Formula	Symmetry	Case	Functional	Calculated band-gap energy [eV]
TiPdP	Pnma	(001) slab, film thickness 7.3 Å	HSE12s	0.00
Cs3RbLi2Sb2	Pm	-	PBE0	2.06